Within r²SCAN, the (100) facet of In4Pt4Ba3 (space group No. 71) (In4Pt4Ba3 termination above In4Pt4Ba3) is found to have a workfunction of 3.14 eV.
Within r²SCAN, the (10-14) facet of ZrYAs2 (space group No. 166) (ZrYAs2 termination above ZrYAs2) is found to have a workfunction of 3.51 eV.
Within r²SCAN, the (010) surface of La4AlSi3 (space group Pmm2) (ending in La2Si2 over La2AlSi) is found to have a workfunction of 3.08 eV.
Within r²SCAN, the (101) surface of HoCoGa (space group Pnma) (ending in Ho over Ga) is found to have a workfunction of 3.17 eV.
Within r²SCAN, the (101) facet of Pb2Zr6O (space group No. 128) (O termination above Zr) is found to have a workfunction of 3.94 eV.
The (001) surface of YRhPtSi2 (space group P4/nmm) (ending in Y over Si) was studied in r²SCAN, where its workfunction equals 2.77 eV.
Within r²SCAN, the (110) surface of Sr2Ag2Sn (space group C2/c) (ending in 2 Sr over Ag) is found to have a workfunction of 2.57 eV.
The (10-11) surface of LiDySn (space group P63mc) (ending in Sn over Sn and Li2Dy3) was studied in r²SCAN, where its workfunction equals 3.66 eV.
The (001) facet of Ag5PtLa6 (space group No. 65) (3 La termination above PtAg2) was studied in r²SCAN, where its workfunction equals 3.00 eV.
The (311) surface of Co3S4 (space group Fd-3m) (ending in 3 S over S) was studied in r²SCAN, where its workfunction equals 5.38 eV.
Within r²SCAN, the (100) facet of Mo2TaB2 (space group No. 127) (Mo termination above B) is found to have a workfunction of 4.43 eV.
Within r²SCAN, the (110) facet of InAu2Tm2 (space group No. 127) (2 In termination above Tm) is found to have a workfunction of 4.30 eV.
Within r²SCAN, the (10-11) facet of In2Zr5C3 (space group No. 166) (Zr termination above C, In, Zr and Zr) is found to have a workfunction of 3.23 eV.
Within r2SCAN+rVV10, the (100) facet of PdNbKTe3 (space group No. 11) (K termination above Te) is found to have a workfunction of 2.29 eV.
Within r²SCAN, the (010) facet of Ga3Pd5 (space group No. 55) (half a plane of Pd termination above PdGa) is found to have a workfunction of 4.68 eV.
Within r²SCAN, the (111) facet of InPt4Sm (space group No. 216) (3 Pt termination above Sm) is found to have a workfunction of 5.24 eV.
The (100) surface of PrNi4Cd (space group F-43m) (ending in 2 Ni over Pr) was studied in r²SCAN, where its workfunction equals 4.08 eV.
Within r2SCAN+rVV10, the (100) facet of ordered La3GeTe1.5Se0.5 (space group No. 12) (La termination above LaGeTe) is found to have a workfunction of 3.02 eV.
Within r²SCAN, the (01-12) facet of InPd3Ca2 (space group No. 166) (half a plane of PdIn termination above Ca) is found to have a workfunction of 3.39 eV.
The (111) surface of Y3SnC (space group Pm-3m) (ending in C over Y3Sn) was studied in r²SCAN, where its workfunction equals 4.11 eV.
The (001) facet of Ni5Ge (space group No. 12) (half a plane of Ge termination above Ni) was studied in r²SCAN, where its workfunction equals 4.72 eV.
Within r²SCAN, the (001) facet of Nb8La3O24 (space group No. 12) (8 O termination above 4 Nb) is found to have a workfunction of 4.47 eV.
The (011) facet of InZr3C (space group No. 63) (Zr termination above Zr and Zr) was studied in r²SCAN, where its workfunction equals 3.61 eV.
The (10-11) facet of Y2NS (space group No. 166) (half a plane of N termination above Y) was studied in r²SCAN, where its workfunction equals 3.04 eV.
The (101) surface of TbCr4Al8 (space group I4/mmm) (ending in half a plane of Al over TbCr2Al2) was studied in r²SCAN, where its workfunction equals 3.99 eV.
Within r²SCAN, the (110) facet of AuMn3N (space group No. 221) (MnAuN termination above 2 Mn) is found to have a workfunction of 4.02 eV.
Within r2SCAN+rVV10, the (100) facet of Th3P4-type La3Se4 (La termination above 2 Se) is found to have a workfunction of 2.39 eV.
Within r²SCAN, the (101) surface of YRh2B2C (space group I4/mmm) (ending in Y over Rh) is found to have a workfunction of 3.21 eV.
Within r²SCAN, the (01-12) facet of GaLaN (space group No. 166) (La termination above Ga) is found to have a workfunction of 2.68 eV.
The (110) surface of Ca11Bi10 (space group I4/mmm) (ending in Ca2Bi (out of Ca4Bi) over Ca) was studied in r2SCAN+rVV10, where its workfunction equals 3.49 eV.
The (100) facet of AlMoFe2 (space group No. 225) (half a plane of Fe termination above MoAl) was studied in r²SCAN, where its workfunction equals 4.15 eV.
Within r²SCAN, the (001) surface of CaCuSn3 (space group Cmmm) (ending in half a plane of CaSn over CuSn2) is found to have a workfunction of 3.80 eV.